Simulation summary

* clean InP(110), etch step *In + *PH2 + HF(g) → *In-F + PH3(g) (HF turning PH2 into PH3; once the site has reacted with 2 HF), 1.47 nm² cell: rev-vdW-DF2//r2SCAN+rVV10 (remark: not checked against measurements) ΔE_ads prior to reaction (< 0 when bound) -0.61 eV, ΔE (separated reactants → separated products) 0.40 eV, energy change on forming the adsorbed products from the separated reactants -0.66 eV